DFT results

Compound; Symmetry; Case; Functional; Remark; Result
GaN; P6_3mc; B_Ga at the inversion domain boundary with the IDB* structure on the (10-10) plane, charge state 0; HSE06 on r2SCAN geometries; not checked against measurements; segregation energy (on the site nearest the fault plane, negative if bound) -0.196 eV
Os; P6_3/mmc; carbon interstitial at the I_2 intrinsic stacking fault on the (0001) plane; PBEsol on r2SCAN geometries; not checked against measurements; segregation energy (on the lowest site in the fault, negative if bound) -1.922 eV
In in place of one Si atom in the top plane of the Co/Si-terminated CoSi(100) surface; -; -; BEEF-vdW on rescaled rev-vdW-DF2 geometries; the same calculation in rev-vdW-DF2 missed its lab check on pure metals; segregation energy (from the like site 4.4 Å deep, negative if this site is favored) -2.07 eV
Ru; Fm-3m; Si on Ru's site at the coherent twin boundary on (111); RPBE on r2SCAN geometries; "not checked against measurements; the reference site may not be converged"; "segregation energy (on the site nearest the fault plane, negative if bound) 0.042 eV; segregation energy (on the lowest site near the fault, negative if bound) -0.024 eV"
Ir; Fm-3m; Se on Ir's site at the coherent twin boundary on (111); PBEsol on r2SCAN geometries; "not checked against measurements; a lower structure may be missing"; segregation energy (on the site nearest the fault plane, negative if bound) -0.173 eV
ZnO; P6_3mc; Hg_Zn at the inversion domain boundary with the IDB* structure on the (10-10) plane, charge state 0; HSE06 on r2SCAN geometries; not checked against measurements; segregation energy (on the site nearest the fault plane, negative if bound) -0.067 eV
RhAl; Pm-3m; Mo substituting for Al at the (110) antiphase boundary, shift vector 1/2[1-11], laterally offset from the ideal fault structure; RPBE on r2SCAN geometries; "not checked against measurements; the guest's magnetic state differs between sites"; segregation energy (on the site nearest the fault plane, negative if bound) -1.013 eV
AlN; P6_3mc; Ga_Al at the inversion domain boundary with the IDB* structure on the (10-10) plane, charge state 0; DFT (r2SCAN); not checked against measurements; "segregation energy (on the site nearest the fault plane, negative if bound) 0.048 eV; segregation energy (on the lowest site near the fault, negative if bound) -0.001 eV"
Cu; Fm-3m; Mg_Cu at the (111) extrinsic stacking fault; RPBE on r2SCAN geometries; not checked against measurements; "segregation energy (on the site nearest the fault plane, negative if bound) -0.022 eV; segregation energy (on the lowest site near the fault, negative if bound) -0.026 eV"
Ge; Fd-3m; B replacing Ge at the coherent twin interface with (111) twin plane, charge state -1; HSE06 on r2SCAN geometries (VASP); not checked against measurements; "segregation energy (on the site nearest the fault plane, negative if bound) 0.064 eV; segregation energy (on the lowest site near the fault, negative if bound) 0.003 eV"
CdTe; F-43m; Li replacing Cd at the coherent twin interface with (111) twin plane, twinned by rotation, not reflection, net charge -1; PBEsol on r2SCAN geometries; not checked against measurements; "segregation energy (on the site nearest the fault plane, negative if bound, from the side of the polar fault on which the guest's energy is lower) 0.003 eV; segregation energy (on the lowest site near the fault, negative if bound, from the side of the polar fault on which the guest's energy is lower) 0.000 eV"
BN; F-43m; Ti replacing B at the coherent twin interface with (111) twin plane, twinned by rotation, not reflection, net charge +1; HSE06 on r2SCAN geometries; not checked against measurements; "segregation energy (on the site nearest the fault plane, negative if bound, from the side of the polar fault on which the guest's energy is lower) -0.052 eV; segregation energy (on the lowest site near the fault, negative if bound, from the side of the polar fault on which the guest's energy is lower) -0.386 eV"